DFT results

Formula  Space group  System  Functional  Remark  Total spin moment per cell [μB]  Largest on-site spin moment [μB]
tetragonal AgI  I-4m2  S-on-I substitution (S_I), (001)-oriented, in-plane biaxial strain of +3%, 1 of 16 sites doped  revPBE  doubtful  0.001  0.000
ScInO3  R32  neutral Sc vacancy, 40-atom cell  r2SCAN+rVV10  -  3  0.637
Mo2S3Se  P3m1  neutral Mo-on-S antisite (site 3 of 3), 24-atom cell  rev-vdW-DF2  doubtful  2.004  1.569
trigonal SSeSn  P3m1  Nb-on-Sn substitution (Nb_Sn) (next to 6 S), 1/8 substitution  PBE+D3(BJ)  doubtful: the moment doesn't fit the electron count, so bands are partly filled on this k-mesh  0.556  0.205
CdZnSn2O6  R3  Bi substituting for Sn (site 1 of 2), 1 in 8  DFT-PBEsol  -  0.925  0.144
rhombohedral AgF4Y  R-3m  Ca-on-Y substitution (Ca_Y), 1/4 substitution  DFT-PBE  -  1  0.192
rhombohedral MgO3Si  R3c  F-on-O substitution (F_O), 1/24 substitution  DFT-r2SCAN  -  0.999  0.348
chalcopyrite InLiTe2  -  Ni-on-Li substitution (Ni_Li), 1/8 substitution  DFT-PBEsol  -  1  0.646